Relaxed structures from a DFT study of Hf at the coincidence interface of Ru(0001) with Al-terminated α-Al2O3(0001)

They can include metastable forms and reference structures, such as a clean host or a free molecule. Learned potentials proposed many of the starting structures, and made any amorphous part.

A periodic cell (Al32HfO48Ru83), relaxed in r2SCAN with the first 28 atoms held:
164
Lattice="8.113 4.684 0 -8.113 4.684 0 0 0 24.559" pbc="T T T"
O 1.325 0.843 20.121
O 0.068 3.117 20.121
O 2.665 3.068 20.121
O -2.732 3.185 20.121
O 5.381 3.185 20.121
O -1.391 5.41 20.121
O 6.722 5.41 20.121
O -3.988 5.459 20.121
O 1.325 5.527 20.121
O 4.125 5.459 20.121
O 0.068 7.801 20.121
O 2.665 7.752 20.121
Al -1.352 2.343 20.735
Al -5.408 4.685 20.735
Al 2.705 4.685 20.735
Al -1.352 7.027 20.735
Ru 0.008 1.559 23.191
Ru 2.704 1.57 23.191
Ru -4.048 3.901 23.191
Ru -1.353 3.912 23.191
Ru 1.346 3.899 23.191
Ru 4.064 3.901 23.191
Ru 6.76 3.912 23.191
Ru -2.71 6.241 23.191
Ru 0.008 6.243 23.191
Ru 5.403 6.241 23.191
Ru 2.704 6.254 23.191
Ru 1.346 8.583 23.191
Ru 0 0 0.69
Ru -4.056 2.343 0.69
Ru -1.353 2.342 0.66
Ru 1.353 2.345 0.693
Ru 4.057 2.343 0.691
Ru -5.409 4.684 0.66
Ru -2.705 4.685 0.696
Ru 0.003 4.683 0.69
Ru 2.702 4.683 0.656
Ru 5.409 4.685 0.697
Ru -1.353 7.027 0.659
Ru 1.353 7.027 0.697
Ru -0.002 1.561 2.803
Ru 2.703 1.563 2.804
Ru -4.058 3.902 2.807
Ru -1.355 3.901 2.802
Ru 1.35 3.901 2.822
Ru 4.053 3.9 2.804
Ru 6.759 3.904 2.808
Ru -2.71 6.246 2.808
Ru 0 6.246 2.802
Ru 2.701 6.246 2.803
Ru 5.406 6.245 2.808
Ru 1.349 8.585 2.808
Ru -1.353 2.344 4.948
Ru 1.35 2.342 4.946
Ru -5.411 4.682 4.94
Ru -2.709 4.684 4.942
Ru -0.002 4.683 4.938
Ru 2.701 4.684 4.941
Ru 5.408 4.684 4.946
Ru 8.11 4.683 4.94
Ru -1.355 7.027 4.936
Ru 4.054 7.026 4.94
Ru 4.054 2.342 4.952
Ru 1.35 7.023 4.955
Ru -2.706 1.563 7.081
Ru -0.014 1.558 7.066
Ru -4.057 3.902 7.071
Ru -1.358 3.899 7.062
Ru 1.341 3.908 7.094
Ru 4.059 3.895 7.062
Ru -5.402 6.243 7.061
Ru -2.706 6.243 7.09
Ru -0.002 6.248 7.062
Ru 2.698 6.254 7.067
Ru -1.354 8.583 7.07
Ru 1.347 8.583 7.08
Ru -4.049 2.347 9.207
Ru 4.045 2.346 9.226
Ru -1.35 2.361 9.22
Ru 1.354 2.353 9.166
Ru -5.41 4.676 9.187
Ru -2.705 4.677 9.208
Ru -0.005 4.685 9.198
Ru 2.693 4.674 9.169
Ru 5.414 4.686 9.186
Ru -1.348 7.027 9.21
Ru 1.334 7.011 9.219
Ru -0.003 9.356 9.206
Ru -0.014 1.587 11.229
Ru -6.701 3.869 11.246
Ru 4.09 3.961 11.25
Ru -5.447 6.192 11.246
Ru -2.651 6.209 11.246
Ru 2.668 6.244 11.232
Ru 5.463 6.2 11.248
Ru -1.395 3.898 11.292
Ru 6.691 3.883 11.255
Ru -4.066 3.971 11.254
Ru -0.012 6.28 11.291
Hf 1.344 3.897 11.569
Al 0 0.004 13.196
Al 4.059 2.344 13.189
Al 4.058 7.021 13.196
O 2.593 1.545 13.621
O 0.049 1.673 13.615
O -1.423 3.887 13.569
O 1.392 3.857 13.632
O 6.642 3.898 13.615
O -4.034 4.012 13.599
O 4.094 4.009 13.633
O 5.477 6.145 13.614
O -2.632 6.159 13.606
O 2.595 6.215 13.612
O 0.022 6.319 13.568
O 1.437 8.513 13.598
Al -0.035 4.708 14.322
Al -1.37 2.33 14.53
Al -1.359 7.053 14.529
Al -5.408 4.684 14.573
Al 2.737 4.691 14.585
Al 1.387 2.312 14.833
Al -2.746 4.661 14.774
Al 5.413 4.685 14.846
Al 1.347 7.071 14.775
O -0.052 3.201 15.644
O 1.302 5.394 15.637
O -1.265 5.466 15.629
O -1.337 0.915 15.77
O -2.616 3.063 15.753
O -5.417 3.217 15.751
O 2.708 3.237 15.78
O -6.672 5.415 15.766
O -4.137 5.41 15.754
O 3.944 5.411 15.787
O -2.596 7.731 15.772
O -0.101 7.761 15.755
Al 0.01 0.016 16.697
Al -4.042 7.001 16.697
Al 4.034 7.034 16.695
Al 0.002 4.687 16.845
Al -1.408 2.318 17.2
Al 2.762 4.648 17.231
Al -5.41 4.684 17.193
Al -1.347 7.091 17.203
O 0.023 1.486 17.929
O -2.779 6.263 17.928
O 2.76 6.306 17.934
O 2.801 1.635 17.954
O -4.04 3.786 17.952
O 4.112 3.768 17.967
O -1.266 3.958 17.955
O 1.263 3.954 17.961
O 6.852 4.014 17.96
O 0.002 6.147 17.955
O 5.271 6.272 17.96
O 1.24 8.632 17.954
Al 1.355 2.337 19.037
Al -2.708 4.684 19.034
Al 1.354 7.033 19.036
Al 5.411 4.686 19.051
Al 0.002 0.003 19.288
Al -4.058 2.343 19.288
Al 0 4.685 19.342
Al -4.054 7.024 19.289

A periodic cell (Al32HfO48Ru83), relaxed in r2SCAN with the first 28 atoms held:
164
Lattice="8.113 4.684 0 -8.113 4.684 0 0 0 24.559" pbc="T T T"
O 1.325 0.843 20.121
O 0.068 3.117 20.121
O 2.665 3.068 20.121
O -2.732 3.185 20.121
O 5.381 3.185 20.121
O -1.391 5.41 20.121
O 6.722 5.41 20.121
O -3.988 5.459 20.121
O 1.325 5.527 20.121
O 4.125 5.459 20.121
O 0.068 7.801 20.121
O 2.665 7.752 20.121
Al -1.352 2.343 20.735
Al -5.408 4.685 20.735
Al 2.705 4.685 20.735
Al -1.352 7.027 20.735
Ru 0.008 1.559 23.191
Ru 2.704 1.57 23.191
Ru -4.048 3.901 23.191
Ru -1.353 3.912 23.191
Ru 1.346 3.899 23.191
Ru 4.064 3.901 23.191
Ru 6.76 3.912 23.191
Ru -2.71 6.241 23.191
Ru 0.008 6.243 23.191
Ru 5.403 6.241 23.191
Ru 2.704 6.254 23.191
Ru 1.346 8.583 23.191
Ru 0.001 0.001 0.7
Ru -4.054 2.342 0.69
Ru -1.351 2.342 0.659
Ru 1.353 2.342 0.695
Ru 4.057 2.343 0.689
Ru -5.409 4.686 0.66
Ru -2.704 4.685 0.7
Ru 0.001 4.687 0.69
Ru 2.705 4.685 0.666
Ru 5.41 4.686 0.695
Ru -1.351 7.027 0.66
Ru 1.352 7.027 0.695
Ru 0.001 1.562 2.819
Ru 2.703 1.563 2.818
Ru -6.762 3.903 2.819
Ru -4.056 3.902 2.811
Ru -1.352 3.906 2.811
Ru 1.349 3.905 2.811
Ru 4.056 3.902 2.81
Ru 6.76 3.905 2.819
Ru -2.707 6.245 2.811
Ru 0.001 6.247 2.818
Ru 2.705 6.248 2.81
Ru 5.409 6.244 2.818
Ru -4.057 2.342 4.947
Ru -1.361 2.348 4.939
Ru 1.36 2.348 4.945
Ru 4.056 2.342 4.947
Ru -5.401 4.69 4.94
Ru -0.001 4.685 4.947
Ru 2.704 4.685 4.949
Ru 5.399 4.69 4.945
Ru -1.353 7.017 4.939
Ru 1.352 7.018 4.945
Ru -0.001 0.001 4.977
Ru -2.705 4.685 4.955
Ru -2.7 1.561 7.095
Ru 0 1.587 7.057
Ru 2.7 1.561 7.096
Ru -6.74 3.892 7.057
Ru -4.056 3.897 7.089
Ru -1.347 3.909 7.089
Ru 1.346 3.909 7.09
Ru 4.055 3.897 7.09
Ru 6.738 3.892 7.057
Ru -2.712 6.25 7.089
Ru 2.71 6.249 7.089
Ru 0 6.251 7.095
Ru -4.053 2.341 9.245
Ru 4.053 2.342 9.245
Ru -1.379 2.377 9.235
Ru 1.38 2.377 9.233
Ru -5.365 4.693 9.234
Ru -2.704 4.686 9.231
Ru 0 4.69 9.245
Ru 2.705 4.685 9.233
Ru 5.366 4.693 9.233
Ru -1.367 6.987 9.234
Ru 1.368 6.988 9.234
Hf 0 0.001 9.328
Ru 2.63 1.525 11.288
Ru -1.407 3.892 11.286
Ru 1.404 3.887 11.286
Ru -4.039 3.959 11.286
Ru 4.048 3.959 11.287
Ru -2.665 6.206 11.286
Ru 2.662 6.212 11.287
Ru 5.48 6.202 11.288
Ru 0.005 6.331 11.288
Ru 0.004 1.719 11.354
Ru 6.624 3.829 11.354
Ru 1.487 8.509 11.354
Al 0 0.001 13.232
Al -4.053 2.342 13.288
Al 4.054 2.341 13.288
Al 0 4.689 13.287
O 2.575 1.525 13.591
O 0.036 1.677 13.618
O 1.444 3.813 13.599
O -1.476 3.869 13.598
O 6.644 3.878 13.618
O -4.025 4.03 13.597
O 4.091 4.029 13.598
O -2.611 6.157 13.598
O 2.58 6.214 13.599
O 5.507 6.153 13.591
O 0.033 6.378 13.591
O 1.435 8.501 13.618
Al -1.351 2.342 14.585
Al -5.41 4.685 14.585
Al 2.705 4.685 14.58
Al -1.351 7.029 14.585
Al -2.704 4.685 14.844
Al 1.351 2.341 14.851
Al 5.413 4.685 14.851
Al 1.351 7.03 14.851
O -2.629 3.066 15.748
O 2.717 3.219 15.749
O -4.144 5.43 15.748
O 1.429 5.408 15.749
O 3.968 5.428 15.749
O -1.339 5.56 15.748
O -1.345 0.883 15.762
O -0.089 3.086 15.754
O -5.396 3.22 15.754
O -6.676 5.41 15.762
O -2.626 7.749 15.754
O -0.09 7.763 15.762
Al 0.001 0.001 16.702
Al -4.056 2.344 16.703
Al 4.058 2.343 16.703
Al 0 4.684 16.703
Al -1.351 2.34 17.195
Al -5.411 4.686 17.195
Al 2.705 4.685 17.194
Al -1.349 7.028 17.195
O 0.023 1.452 17.956
O 2.791 1.637 17.955
O -4.035 3.795 17.953
O 4.079 3.795 17.953
O 1.247 3.94 17.953
O -1.268 3.977 17.953
O 6.846 3.979 17.956
O 0.022 6.134 17.955
O -2.809 6.282 17.953
O 2.789 6.32 17.953
O 5.301 6.284 17.955
O 1.246 8.624 17.956
Al 1.353 2.343 19.023
Al -2.704 4.685 19.022
Al 5.409 4.685 19.023
Al 1.353 7.027 19.023
Al 0.001 0.001 19.279
Al -4.056 2.343 19.279
Al 4.057 2.343 19.279
Al 0.001 4.685 19.279

A periodic cell (Al32HfO48Ru83), relaxed in r2SCAN with the first 28 atoms held:
164
Lattice="8.113 4.684 0 -8.113 4.684 0 0 0 24.559" pbc="T T T"
O 1.325 0.843 20.121
O 0.068 3.117 20.121
O 2.665 3.068 20.121
O -2.732 3.185 20.121
O 5.381 3.185 20.121
O -1.391 5.41 20.121
O 6.722 5.41 20.121
O -3.988 5.459 20.121
O 1.325 5.527 20.121
O 4.125 5.459 20.121
O 0.068 7.801 20.121
O 2.665 7.752 20.121
Al -1.352 2.343 20.735
Al -5.408 4.685 20.735
Al 2.705 4.685 20.735
Al -1.352 7.027 20.735
Ru 0.008 1.559 23.191
Ru 2.704 1.57 23.191
Ru -4.048 3.901 23.191
Ru -1.353 3.912 23.191
Ru 1.346 3.899 23.191
Ru 4.064 3.901 23.191
Ru 6.76 3.912 23.191
Ru -2.71 6.241 23.191
Ru 0.008 6.243 23.191
Ru 5.403 6.241 23.191
Ru 2.704 6.254 23.191
Ru 1.346 8.583 23.191
Ru 0.002 0.001 0.689
Ru -4.055 2.343 0.693
Ru -1.351 2.344 0.659
Ru 1.353 2.343 0.704
Ru 4.057 2.344 0.689
Ru -5.408 4.685 0.658
Ru -2.702 4.684 0.695
Ru 0.001 4.684 0.689
Ru 2.705 4.684 0.659
Ru 5.409 4.684 0.694
Ru -1.352 7.027 0.664
Ru 1.353 7.028 0.695
Ru 0 1.56 2.817
Ru 2.704 1.562 2.817
Ru -6.763 3.905 2.816
Ru -4.055 3.902 2.809
Ru -1.351 3.905 2.816
Ru 1.351 3.904 2.817
Ru 4.056 3.901 2.815
Ru 6.759 3.905 2.808
Ru -2.705 6.244 2.809
Ru 0.001 6.246 2.809
Ru 2.704 6.248 2.809
Ru 5.405 6.244 2.809
Ru -1.363 2.349 4.936
Ru 4.065 2.348 4.937
Ru -5.41 4.673 4.937
Ru -0.01 4.689 4.937
Ru 2.715 4.689 4.937
Ru -1.353 7.026 4.947
Ru 4.056 7.025 4.947
Ru 0 9.355 4.937
Ru 1.352 2.342 4.976
Ru -2.705 4.684 4.952
Ru 5.409 4.684 4.952
Ru 1.352 7.026 4.952
Ru -0.029 1.541 7.046
Ru 1.349 3.938 7.047
Ru -5.378 6.23 7.047
Ru -6.764 3.912 7.095
Ru -4.052 3.903 7.087
Ru -1.343 3.903 7.094
Ru 4.052 3.896 7.096
Ru 6.758 3.905 7.088
Ru -2.706 6.243 7.088
Ru 0.001 6.246 7.088
Ru 2.701 6.249 7.087
Ru 5.405 6.241 7.088
Ru -4.057 2.341 9.249
Ru -1.396 2.353 9.231
Ru -5.396 4.642 9.232
Ru -2.703 4.684 9.227
Ru 2.735 4.716 9.232
Ru 5.408 4.684 9.227
Ru -1.353 7.027 9.239
Ru 1.352 7.027 9.227
Hf 1.351 2.341 9.259
Ru -0.031 4.715 9.252
Ru -4.015 7.037 9.252
Ru -0.012 9.325 9.252
Ru -0.046 1.584 11.334
Ru -6.706 3.882 11.284
Ru -1.397 3.869 11.285
Ru 1.395 3.932 11.334
Ru 6.694 3.876 11.29
Ru -4.041 3.966 11.285
Ru 4.049 3.961 11.284
Ru -5.405 6.195 11.335
Ru -2.647 6.202 11.289
Ru 2.644 6.228 11.286
Ru 5.455 6.203 11.286
Ru 0.01 6.316 11.288
Al -0.001 0.002 13.305
Al -4.056 2.343 13.287
Al 0.003 4.686 13.306
Al -4.057 7.024 13.305
O 2.574 1.536 13.626
O 0.043 1.688 13.626
O 1.44 3.804 13.626
O -1.478 3.867 13.594
O 6.632 3.868 13.597
O -4.024 4.031 13.601
O 4.088 4.032 13.595
O -2.608 6.152 13.597
O 2.579 6.21 13.601
O 5.503 6.155 13.601
O 0.034 6.376 13.597
O 1.448 8.497 13.595
Al -1.351 2.342 14.586
Al -5.408 4.685 14.586
Al 2.704 4.684 14.586
Al -1.352 7.027 14.581
Al -2.705 4.683 14.846
Al 5.408 4.686 14.846
Al 1.355 7.027 14.846
Al 1.353 2.343 14.86
O -1.339 5.561 15.749
O -2.628 7.748 15.749
O -0.089 7.771 15.749
O -1.342 0.876 15.755
O -2.627 3.066 15.752
O -0.093 3.085 15.764
O -5.397 3.219 15.752
O 2.718 3.223 15.764
O -6.68 5.404 15.764
O -4.143 5.427 15.755
O 1.429 5.41 15.755
O 3.969 5.427 15.752
Al -0.001 0 16.706
Al -4.056 2.343 16.703
Al 0.001 4.686 16.706
Al -4.055 7.026 16.706
Al -1.35 2.344 17.196
Al -5.41 4.685 17.196
Al 2.706 4.683 17.196
Al -1.352 7.027 17.194
O 0.022 1.451 17.957
O 2.79 1.636 17.957
O -4.035 3.794 17.954
O 4.081 3.794 17.957
O 1.246 3.941 17.957
O -1.268 3.979 17.957
O 6.846 3.977 17.954
O 0.022 6.137 17.954
O -2.809 6.282 17.954
O 2.79 6.319 17.954
O 5.304 6.283 17.954
O 1.246 8.623 17.957
Al 1.353 2.343 19.024
Al -2.704 4.685 19.023
Al 5.409 4.685 19.023
Al 1.353 7.027 19.023
Al 0.001 0.001 19.281
Al -4.056 2.343 19.279
Al 4.057 2.343 19.28
Al 0.001 4.685 19.281

A periodic cell (Al32HfO48Ru83), relaxed in r2SCAN with the first 28 atoms held:
164
Lattice="8.113 4.684 0 -8.113 4.684 0 0 0 24.559" pbc="T T T"
O 1.325 0.843 20.121
O 0.068 3.117 20.121
O 2.665 3.068 20.121
O -2.732 3.185 20.121
O 5.381 3.185 20.121
O -1.391 5.41 20.121
O 6.722 5.41 20.121
O -3.988 5.459 20.121
O 1.325 5.527 20.121
O 4.125 5.459 20.121
O 0.068 7.801 20.121
O 2.665 7.752 20.121
Al -1.352 2.343 20.735
Al -5.408 4.685 20.735
Al 2.705 4.685 20.735
Al -1.352 7.027 20.735
Ru 0.008 1.559 23.191
Ru 2.704 1.57 23.191
Ru -4.048 3.901 23.191
Ru -1.353 3.912 23.191
Ru 1.346 3.899 23.191
Ru 4.064 3.901 23.191
Ru 6.76 3.912 23.191
Ru -2.71 6.241 23.191
Ru 0.008 6.243 23.191
Ru 5.403 6.241 23.191
Ru 2.704 6.254 23.191
Ru 1.346 8.583 23.191
Ru 0.001 0.001 0.689
Ru -4.055 2.344 0.689
Ru -1.351 2.343 0.666
Ru 1.353 2.344 0.695
Ru 4.058 2.343 0.692
Ru -5.407 4.684 0.66
Ru -2.704 4.684 0.694
Ru 0.002 4.684 0.69
Ru 2.704 4.684 0.66
Ru 5.41 4.685 0.695
Ru -1.351 7.028 0.66
Ru 1.353 7.027 0.699
Ru 0.001 1.56 2.816
Ru 2.706 1.562 2.809
Ru -4.055 3.902 2.816
Ru -1.353 3.905 2.817
Ru 1.349 3.902 2.816
Ru 4.055 3.901 2.809
Ru 6.761 3.906 2.816
Ru -2.706 6.247 2.809
Ru 0 6.246 2.809
Ru 2.702 6.246 2.809
Ru 5.407 6.245 2.816
Ru 1.352 8.586 2.809
Ru -4.067 2.348 4.937
Ru 1.361 2.349 4.942
Ru 4.055 2.342 4.947
Ru -5.409 4.684 4.946
Ru -2.715 4.689 4.942
Ru 0.009 4.689 4.937
Ru 2.704 4.684 4.946
Ru 5.409 4.672 4.942
Ru -1.353 7.027 4.946
Ru -0.001 9.357 4.937
Ru -1.353 2.342 4.972
Ru 1.352 7.026 4.954
Ru 0.028 1.542 7.048
Ru -1.351 3.938 7.048
Ru 5.376 6.23 7.047
Ru -6.76 3.905 7.088
Ru -4.051 3.897 7.094
Ru 1.343 3.903 7.095
Ru 4.051 3.903 7.087
Ru 6.764 3.913 7.094
Ru -5.407 6.241 7.087
Ru -2.703 6.25 7.087
Ru -0.004 6.246 7.088
Ru 2.704 6.243 7.088
Ru 4.056 2.342 9.249
Ru 1.396 2.352 9.23
Ru 5.395 4.641 9.23
Ru -5.407 4.684 9.228
Ru -2.735 4.718 9.231
Ru 2.703 4.684 9.229
Ru -1.352 7.028 9.228
Ru 1.352 7.026 9.237
Hf -1.354 2.342 9.262
Ru 0.03 4.716 9.252
Ru 4.013 7.037 9.252
Ru 0.012 9.326 9.252
Ru 0.057 1.582 11.335
Ru -6.698 3.871 11.288
Ru -1.398 3.943 11.335
Ru 1.393 3.861 11.284
Ru 6.704 3.89 11.285
Ru -4.039 3.961 11.285
Ru 4.049 3.965 11.286
Ru -5.458 6.209 11.286
Ru -2.647 6.222 11.285
Ru 2.643 6.208 11.29
Ru 5.398 6.186 11.334
Ru -0.002 6.317 11.289
Al 0.002 0.002 13.307
Al -4.055 2.34 13.306
Al 4.058 2.342 13.286
Al -0.001 4.685 13.307
O 2.578 1.528 13.602
O 0.028 1.689 13.626
O 1.447 3.81 13.593
O -1.475 3.864 13.625
O 6.633 3.869 13.593
O -4.022 4.032 13.593
O 4.092 4.03 13.602
O -2.611 6.152 13.602
O 2.577 6.209 13.597
O 5.505 6.159 13.626
O 0.033 6.375 13.597
O 1.449 8.495 13.597
Al -1.352 2.342 14.6
Al -5.406 4.685 14.581
Al 2.705 4.682 14.582
Al -1.353 7.028 14.581
Al 1.353 7.026 14.845
Al 1.351 2.341 14.851
Al -2.701 4.684 14.851
Al 5.408 4.687 14.851
O -5.394 3.217 15.748
O 1.427 5.406 15.748
O -0.088 7.772 15.748
O -1.342 0.875 15.765
O -2.627 3.068 15.765
O -0.085 3.084 15.764
O 2.715 3.219 15.752
O -6.68 5.404 15.755
O -4.144 5.426 15.753
O 3.964 5.426 15.755
O -1.339 5.565 15.755
O -2.626 7.75 15.752
Al 0.001 0 16.707
Al -4.056 2.343 16.707
Al 4.057 2.342 16.703
Al 0.001 4.685 16.707
Al -1.352 2.343 17.203
Al -5.408 4.686 17.195
Al 2.706 4.685 17.194
Al -1.352 7.026 17.194
O 0.023 1.451 17.959
O 2.79 1.636 17.954
O -4.036 3.794 17.956
O 4.079 3.794 17.954
O 1.248 3.942 17.956
O -1.267 3.979 17.959
O 6.847 3.976 17.956
O 0.023 6.137 17.954
O -2.81 6.282 17.954
O 2.788 6.32 17.954
O 5.302 6.282 17.958
O 1.247 8.623 17.954
Al 1.353 2.343 19.024
Al -2.704 4.685 19.024
Al 5.409 4.684 19.024
Al 1.353 7.027 19.023
Al 0.001 0.001 19.281
Al -4.056 2.343 19.281
Al 4.057 2.343 19.279
Al 0.001 4.685 19.281

A slab (Al32HfO48Ru83), relaxed in r2SCAN with the first 28 atoms held:
164
Lattice="8.113 4.684 0 -8.113 4.684 0 0 0 35.43" pbc="T T F"
O 1.324 0.843 13.208
O 0.068 3.117 13.208
O 2.665 3.068 13.208
O -2.732 3.185 13.208
O 5.381 3.185 13.208
O -1.392 5.41 13.208
O 6.721 5.41 13.208
O -3.989 5.459 13.208
O 1.324 5.527 13.208
O 4.124 5.459 13.208
O 0.068 7.801 13.208
O 2.665 7.752 13.208
Al -1.352 2.343 13.822
Al -5.409 4.685 13.822
Al 2.704 4.685 13.822
Al -1.352 7.027 13.822
Ru 0.008 1.559 16.278
Ru 2.703 1.57 16.278
Ru -4.049 3.901 16.278
Ru -1.353 3.912 16.278
Ru 1.346 3.899 16.278
Ru 4.064 3.901 16.278
Ru 6.76 3.912 16.278
Ru -2.711 6.241 16.278
Ru 0.008 6.243 16.278
Ru 5.402 6.241 16.278
Ru 2.703 6.254 16.278
Ru 1.346 8.583 16.278
Al 0 0.001 6.501
Al -4.056 2.343 6.501
Al 4.057 2.343 6.502
Al 0 4.685 6.502
O 2.595 1.543 6.692
O 0.039 1.667 6.692
O 1.423 3.818 6.692
O -1.462 3.885 6.692
O 6.651 3.885 6.692
O -4.018 4.009 6.692
O 4.095 4.009 6.692
O -2.633 6.16 6.692
O 2.595 6.228 6.692
O 5.48 6.16 6.692
O 0.039 6.351 6.692
O 1.423 8.502 6.692
Al -1.352 2.343 7.596
Al -5.409 4.685 7.596
Al 2.704 4.685 7.596
Al -1.352 7.027 7.596
Al 1.352 2.343 7.854
Al -2.704 4.685 7.854
Al 5.409 4.685 7.854
Al 1.352 7.027 7.854
O -1.35 0.883 8.86
O -2.617 3.071 8.86
O -0.089 3.074 8.86
O -5.407 3.225 8.86
O 2.706 3.225 8.86
O -6.673 5.413 8.86
O -4.145 5.416 8.86
O 1.44 5.413 8.86
O 3.968 5.416 8.86
O -1.35 5.567 8.86
O -2.617 7.755 8.86
O -0.089 7.758 8.86
Al 0 0.001 9.743
Al -4.056 2.343 9.742
Al 4.057 2.343 9.743
Al 0 4.685 9.743
Al -1.352 2.343 10.195
Al -5.409 4.685 10.195
Al 2.704 4.685 10.195
Al -1.352 7.027 10.195
O 0.01 1.455 11.06
O 2.792 1.625 11.06
O -4.046 3.797 11.06
O 4.067 3.797 11.06
O 1.254 3.949 11.06
O -1.264 3.967 11.06
O 6.849 3.967 11.06
O 0.01 6.139 11.06
O -2.802 6.291 11.059
O 2.792 6.309 11.06
O 5.311 6.291 11.06
O 1.254 8.633 11.059
Al 1.352 2.343 12.045
Al -2.704 4.685 12.045
Al 5.409 4.685 12.045
Al 1.352 7.027 12.045
Al 0 0.001 12.316
Al -4.056 2.343 12.316
Al 4.057 2.343 12.316
Al 0 4.685 12.316
Ru -0.001 0 18.331
Ru -4.057 2.343 18.331
Ru -1.354 2.342 18.306
Ru 1.351 2.346 18.331
Ru 4.056 2.343 18.332
Ru -5.41 4.684 18.306
Ru -2.706 4.685 18.334
Ru 0.002 4.683 18.328
Ru 2.7 4.683 18.303
Ru 5.408 4.685 18.334
Ru -1.353 7.027 18.306
Ru 1.352 7.027 18.336
Ru -2.706 1.562 20.46
Ru -0.004 1.563 20.458
Ru 2.701 1.563 20.459
Ru -4.059 3.903 20.46
Ru -1.354 3.902 20.458
Ru 1.347 3.902 20.481
Ru 4.052 3.902 20.459
Ru 6.757 3.904 20.46
Ru -2.71 6.246 20.46
Ru -0.002 6.245 20.459
Ru 2.699 6.245 20.459
Ru 1.349 8.585 20.46
Ru -1.355 2.343 22.609
Ru 1.348 2.343 22.604
Ru 4.051 2.343 22.613
Ru -5.412 4.684 22.596
Ru -2.71 4.684 22.599
Ru -0.004 4.684 22.603
Ru 2.699 4.684 22.599
Ru 5.405 4.684 22.6
Ru 8.108 4.684 22.599
Ru -1.356 7.027 22.596
Ru 1.348 7.025 22.614
Ru 4.052 7.027 22.599
Ru -2.706 1.564 24.743
Ru -0.007 1.563 24.732
Ru 2.701 1.563 24.731
Ru -4.062 3.904 24.733
Ru -1.357 3.901 24.732
Ru 4.051 3.902 24.732
Ru 6.756 3.903 24.733
Ru -2.712 6.247 24.743
Ru -0.003 6.247 24.731
Ru 2.697 6.246 24.732
Ru 1.347 8.585 24.743
Ru 1.348 3.904 24.766
Ru -4.051 2.347 26.863
Ru -1.345 2.35 26.886
Ru 4.043 2.35 26.887
Ru 1.35 2.352 26.878
Ru -5.413 4.678 26.861
Ru -2.713 4.691 26.862
Ru 0.004 4.682 26.878
Ru 2.694 4.682 26.876
Ru 5.413 4.692 26.863
Ru -1.362 7.031 26.861
Ru 1.349 7.016 26.888
Ru -0.002 9.362 26.862
Ru -0.038 1.512 28.93
Ru -6.764 3.907 28.919
Ru -4.06 3.905 28.925
Ru -1.417 3.901 28.93
Ru 4.114 3.901 28.93
Ru 6.757 3.905 28.925
Ru -5.377 6.199 28.93
Ru -2.706 6.247 28.919
Ru 5.404 6.246 28.921
Ru -0.028 6.301 28.93
Ru 2.728 6.302 28.93
Hf 1.347 3.904 29.255
